Simulation summary

An F atom (bonded to Hf; accepting an H bond from N; F-Hf 1.98 Å; one of 3 alike) of intact adsorbed HfF4 on a-Si3N4 with 4.3 NH2/nm² and 4.3 NH/nm² (coverage 0.86 × 10¹⁴ cm⁻²) was studied in HSE06 ΔSCF on r2SCAN+rVV10 geometries (remark: its lab check passed, but had no case like this; one small patch, and a learned potential made the glass; the surface is metastable, as it has a lower form), where its F 1s core ionization energy (relative to the vacuum level of the surface with no adsorbate, calibrated using one experimental peak) equals 688.32 eV.
The reaction SiHCl(g) → SiHCl* (addition to dangling bonds; the Si atom bridges the two sites) at two neighbouring rebonded atoms at a step's foot (bare Si and bare Si) on otherwise H-covered Si(001)-2×1 with rebonded SB steps (4.73 nm² cell) was studied in r2SCAN+rVV10, where its ΔZPE of reaction (separated reactants → product) equals 0.10 eV.
Within vdW-DF2, HF adsorbed on the bare W2N(001) surface (tetragonal, β-Mo2N structure) (coverage 0.68 per nm², reacted: split into F (on W) and H (on W), 1 F-H bond opened) (remark: the same calculation in r2SCAN+rVV10 missed its lab check; the clean slab has a lower form in this method; the surface is metastable, as it has a lower form; other products may be lower) is found to have an energy change on reactive adsorption of the gas-phase molecule (negative if exothermic) of -2.73 eV.
Within optB86b-vdW on r2SCAN geometries, vacancy-mediated Co diffusion in NiSi (No. 62) (Ni sublattice, paired with V_Ni, lattice parameters b < a < c) (remark: not checked against measurements) is found to have a solute–vacancy binding enthalpy at 0 K (positive when the pair is bound) of 0.05 eV.
Within rev-vdW-DF2, subsurface interstitial B under the Si-terminated TaSi2(10-12) surface (1.0 B atoms/nm², most stable site up to 2.15 Å deep) is found to have a lowest of the three B normal-mode frequencies in a rigid host of 378 1/cm, a middle of the three vibrational frequencies of B (host atoms fixed) of 520 1/cm and a highest of the three vibrational frequencies of B (host atoms fixed) of 592 1/cm.
Within DD-PBE0, a-InGaZnO (In:Ga:Zn = 2:1:1) with one O atom replaced by N (O site originally coordinated by Zn (1.98 Å) and three In (2.07, 2.15 and 2.28 Å)) (remark: a learned potential made the glass; not checked against measurements, and a related check on crystals missed; a single hole may be bound too weakly; one site in one model) is found to have a defect correlation energy U_eff of -0.94 eV.
Within CCSD(T) with measured sublimation enthalpies, the reaction Ir(MeCp)(chd)(g) + 12 HCOOH(g) → Ir(s) + 24 CO(g) + 39/2 H2(g) (chd: 1,3-cyclohexadiene) is found to have a change in enthalpy on reaction, ΔH, at 298 K of 16.89 eV.
wz-ZnO:Li,Ga with 8.33% Li and 8.33% Ga as percentages of all cation sites (zero stress, one Zn40Li4Ga4O48 special quasirandom structure (SQS)) was studied in r2SCAN+rVV10, where its mean basal-plane Born effective charge of Zn (⊥ c) equals 2.07 e, its average Born effective charge of Zn, ∥ c equals 2.10 e, its mean basal-plane Born effective charge of Li (⊥ c) equals 1.03 e, its average Born effective charge of Li, ∥ c equals 1.08 e, its mean basal-plane Born effective charge of Ga (⊥ c) equals 2.80 e and its average Born effective charge of Ga, ∥ c equals 2.77 e.